Q: What does PBEsol give for the (001) facet of monoclinic BaSiSe3 (C2/m) (slab thickness = 10.7 Å)?
A: The ionization potential is 5.0 eV.

Task: estimate the SevenNet-0 (machine-learned potential) result for the (100) facet of orthorhombic ThCrS3 (Pnma) (slab thickness = 14.2 Å) (remark: not the ground state).
Answer: surface energy σ 0.6 J/m2

Task: estimate the HSE06 result for the (100) facet of orthorhombic ordered Cd0.5Zn0.5Se (Pmn21) (slab thickness = 6.2 Å).
Answer: avg. NN distance r_NN 2.464 Å, height difference between the highest and lowest nuclei in the film 4.603 Å and shortest interatomic distance d_min 2.384 Å

Q: What does HSE06 give for the (110) facet of orthorhombic AgInHfS3 (Cmcm) (slab thickness = 7.0 Å)?
A: The ionization potential is 5.5 eV.

Q: What does PBEsol give for the (110) facet of tetragonal Y2ZrAs3 (I4/mmm) (slab thickness = 11.3 Å)?
A: The surface energy σ is 0.7 J/m2.

Q: What does r2SCAN give for rhombohedral NaNdSe2 (R-3m) (remark: doubtful: the cell isn't fully relaxed)?
A: The largest atomic spin magnetic moment is 2.714 μ_B.

Q: What does HISS give for antimony incorporated on the tin sublattice in monoclinic ordered Sn0.2Ge0.8 (C2/m) (1-in-6 replacement)?
A: The DOS near E_F (about ±0.4 eV) is 0.173 states/eV per atom.

Task: estimate the r2SCAN result for manganese incorporated on the iron sublattice in monoclinic SrLaFeSnO6 (Pc) (1-in-4 replacement) (remark: not the ground state).
Answer: unit-cell parameter a 5.654 Å, lattice parameter b 5.704 Å, c-axis lattice parameter 9.740 Å, mean distance between the dopant and its 6 nearest neighbours 2.023 Å and lattice volume change on a per-atom basis -0.082 %

Task: estimate the r²SCAN+rVV10 result for a 2D slab of monoclinic ScTeSe4 (C2/m) (layer number N = 1) (remark: doubtful: it includes the strain energy of another functional's geometry).
Answer: ΔE_f -0.6 eV/atom

Task: estimate the rVV10 result for tetragonal SrMnSb2 (P4/nmm) (remark: not the ground state; doubtful).
Answer: spin polarization around the Fermi energy -18.10 %

Q: What does PBEsol give for lead incorporated on the hafnium sublattice in tetragonal ScHfN2 (P4/mmm) (1-in-8 replacement)?
A: The DOS near E_F (about ±0.4 eV) is 0.195 states/eV per atom.

Q: What does PET-OMat-S (machine-learned potential) give for cubic Nb2Ru6B (Fm-3m) (remark: without LO-TO splitting)?
A: The ω_max(Γ) is 650 cm^-1.